- Zr3Pt3In2Al in Amm2: r2SCAN ε_2 at 3 eV excluding the intraband (Drude) term 14, ε_2 at 5 eV excluding the intraband (Drude) term 12
- HfRhPdCu in Pmmm: r2SCAN Cu quadrupolar coupling constant C_Q (absolute value) 16.0 MHz, highest pure quadrupole resonance frequency of copper 8.22 MHz